wurtzite HgS (space group #186), neutral Ar interstitial defect, S-rich environment, 36 atoms per supercell by DFT-PBEsol => ΔEf 2.14 eV
AgCuIn4 (space group #97), Cd replacing Ag, substitution level 1/4 by DFT-PBEsol => substitution energy E_sub 0.42 eV
GaAlPAs (space group #25), neutral Ga-on-As antisite defect, relative to the pure elements, supercell of 32 atoms by MACE-MPA-0 (machine-learned potential) => ΔEf 1.72 eV
In3GaPAs3 (space group #25), neutral As-on-Ga antisite defect, relative to the pure elements, supercell of 32 atoms by DFT-PBEsol => ΔEf 1.75 eV
Sc2GaN3 (space group #164), (10-10) slab, 8.2-Å-thick slab by PW91 (remark: doubtful: it includes the strain energy of another functional's geometry) => E_surf 2.72 J/m^2
Mn2SSe (space group #166), neutral missing Se atom, 28-atom simulation cell by DFT (LDA) => computed maximum gap around the Fermi energy 0.662 eV, computed energy gap between occupied and unoccupied states 0.000 eV
Si5C3 (space group #1) by DFT-PBEsol (remark: doubtful: it relaxed to a cell whose proportions differ from the given one's by over 8%) => electronic density of states near the Fermi level (within about 0.4 eV) 0.115 states/eV per atom
delta-WN (space group #187), (11-20) slab, 8.5-Å-thick slab by DFT-PBEsol => E_surf 2.04 J/m^2
rutile TiO2 (space group P42/mnm) by DFT-PBE => heat of formation -3.04 eV per atom [expt.: formation enthalpy -945 kJ/mol (rutile, 298 K)]
TaNbO5 (space group #31) by DFT-PBE => lattice parameter along the a axis 3.858 Å, lattice constant b 3.951 Å, c 13.06 Å
MgCd2Zn3O6 (space group #146) by DFT-PBEsol => hole effective mass mh* harmonically averaged over directions 0.407 m_0, GH 30.37 GPa, E_Hill 83.97 GPa, max. Γ phonon freq. (computed cell) 561.0 cm^-1, mixing energy relative to MgZnO2 and CdZnO2 in the P3m1 structure -3.089 meV atom⁻¹, VRH Poisson's ratio 0.383
MgSiN2 (space group #166), (11-20) slab, 5.7-Å-thick slab by DFT-PBE => E_vac − E_VBM 4.84 eV
NiFe (space group #166), (10-10) slab, 5.7-Å-thick slab by DFT (LDA) (remark: doubtful: it includes the strain energy of another functional's geometry) => E_surf 3.22 J/m^2
SrCaC2H4O6Cl2 (space group Cm) by DFT-PBEsol => average volume per atom 12.3 Å^3/atom
W3Mo2 (space group #69), Nb replacing W (next to 2 Mo and 6 W), doped with 16.7% niobium by DFT-r2SCAN => electronic density of states near the Fermi level (within about 0.4 eV) 0.480 states/eV per atom
Ni2GeSi (space group #11), (010) slab, 6.8-Å-thick slab by RPBE => electronic density of states near the Fermi level (within about 0.2 eV) 0.439 states/eV per atom